DFT results

[RPBE ΔSCF on r2SCAN+rVV10 geometries] (2×2) phase of fcc-site O on Ir(111) at 1/4 ML coverage, surface Ir atom (bonded to 9 Ir, and to I and Hf of the adsorbate; 1.2 Å below the adsorbate-free surface's top heavy atom) beside intact adsorbed HfI4, surface coverage 0.98 nm⁻² (remark: its lab check passed, but had no case like this; partly dissociated, with a bond stretched by over 18%; at best metastable, as a reacted form is lower; a bond of the surface opens): Ir 4f7/2 XPS peak position on a Fermi-referenced binding-energy scale calibrated with one measured line = 60.51 eV, Ir 4f7/2 core-level shift with respect to the substrate line = -0.29 eV